{"formula": "NbW3Ti2C3", "sg": "P3m1", "case": "on the lattice of NbW3Mo2C3", "xc": "r2SCAN-L", "density of states within about 0.2 eV of the Fermi level [states/eV per atom]": 0.412}
{"formula": "Au2MgSe4", "sg": "I41/a, no. 88", "xc": "r²SCAN", "lowest optical phonon at the zone centre (negative if imaginary) [cm⁻¹]": -27.94}
{"formula": "ZnAgAsO4", "sg": "I-4, no. 82", "xc": "PBEsol+U", "theoretical smallest direct gap [eV]": 1.600}
{"formula": "CuMnN", "sg": "P4/nmm, no. 129", "case": "at 12 GPa", "xc": "r2SCAN+SOC", "magnetic moment [μB/atom]": 1.10}
{"formula": "NbLaBa2O6", "sg": "R-3, no. 148", "case": "+1.6% biaxial strain in the (0001) plane, other dimensions held", "xc": "r²SCAN", "theoretical band gap [eV]": 3.62}
{"formula": "In2CdSeTe3", "sg": "P1, no. 1", "xc": "GGA-PBEsol", "remark": "doubtful", "mean electronic relative permittivity": 9.997, "long-wavelength refractive index (mean over directions)": 3.162}
{"formula": "Zn5S2SeTe2", "sg": "I-4m2", "xc": "HSE", "theoretical band gap [eV]": 2.00}
{"formula": "Ag2PbSe2", "sg": "P-3m1, no. 164", "xc": "BLYP", "formation energy [eV/atom]": -0.29}